Within DFT (r2SCAN), CuSb2 (Pnnm) is found to have an ε2^inter(0.5 eV) of 61, an ε2^inter(0.75 eV) of 42, an ε2^inter(1 eV) of 41, an ε2^inter(1.25 eV) of 50, an ε2^inter(1.5 eV) of 49 and an ε2^inter(2 eV) of 26.